Simulation summary

When rutile TiO2 ((100) film strained 25% of the way to the lattice of SnO2, space group Pnn2, the ideal rutile cell's axes) is calculated with LDA (remark: not checked against measurements; functionals disagree on how polar it is; the cell is polar, so this may be a frozen ferroelectric's response; undoped rutile TiO2 comes out much too soft), the P_ionic from formal oxidation states is 10.5 μC/cm².

When perovskite SrTiO3:La,Al (1 La_Sr + 1 Al_Ti per 8 f.u.) (one SQS supercell relaxed to zero stress, P1 symmetry, pseudocubic a ≤ b ≤ c) is calculated with PBEsol (remark: not checked against measurements; the cell is polar, so this may be a frozen ferroelectric's response; omits the quantum motion that keeps real SrTiO3 non-polar; includes local shifts around the defects), the P_ionic from formal oxidation states is 3.9 μC/cm².

We ran r²SCAN+rVV10 on rutile TiO2 with 1 Ti replaced by Nd and 1 by Ta in a supercell of 8 formula units (stress-free P1 cell, most stable atomic arrangement found, axes from the ideal rutile unit cell (a ≤ b)) (remark: not checked against measurements; functionals give different forms of the rutile cell; the cell is polar, so this may be a frozen ferroelectric's response; undoped rutile TiO2 comes out much too soft; includes local shifts around the defects) and found that its P_ionic from formal oxidation states is 11.5 μC/cm².

When perovskite SrTiO3 with 1 Zr for Ti in 4 formula units ((001) film at +1% biaxial strain, space group P1, pseudocubic axes a ≤ b) is calculated with LDA (remark: not checked against measurements; for one orientation of the dopants; the cell is polar, so this may be a frozen ferroelectric's response; omits the quantum motion that keeps real SrTiO3 non-polar; includes local shifts around the defects), the P_ionic from formal oxidation states is 17.7 μC/cm².

We ran LDA on a rutile cell of 8 TiO2 formula units with 1 Ti replaced with Mg and 1 O atom removed (most stable candidate in the search, 0% biaxially strained (001) layer with Cm symmetry, rutile prototype axes with b ≥ a) (remark: not checked against measurements; the cell is polar, so this may be a frozen ferroelectric's response; undoped rutile TiO2 comes out much too soft; includes local shifts around the defects) and found that its P_ionic from formal oxidation states is 15.5 μC/cm².

When a superlattice of alternating rutile TiO2 and SiO2 layers in the (101) orientation (P21 structure, 1/3 cation layers per period, no external stress, axes as in undistorted rutile) is calculated with LDA (remark: not checked against measurements; functionals disagree on how polar it is; the cell is polar, so this may be a frozen ferroelectric's response; undoped rutile TiO2 comes out much too soft), the P_ionic from formal oxidation states is 8.2 μC/cm².

When perovskite SrTiO3 with 3 Ba for Sr in 4 formula units (lowest arrangement found, (110) film at +2% biaxial strain, space group Pm, pseudocubic axes a ≤ b) is calculated with r²SCAN+rVV10 (remark: not checked against measurements; for one orientation of the dopants; the cell is polar, so this may be a frozen ferroelectric's response; omits the quantum motion that keeps real SrTiO3 non-polar; includes local shifts around the defects), the P_ionic from formal oxidation states is 28.0 μC/cm².

We ran LDA on perovskite-phase SrTiO3 with Hf occupying 1 of the Ti sites in 8 formula units (stress-free, space group R3, pseudocubic axes a ≤ b ≤ c) (remark: not checked against measurements; the cell is polar, so this may be a frozen ferroelectric's response; omits the quantum motion that keeps real SrTiO3 non-polar; includes local shifts around the defects) and found that its P_ionic from formal oxidation states is 12.5 μC/cm².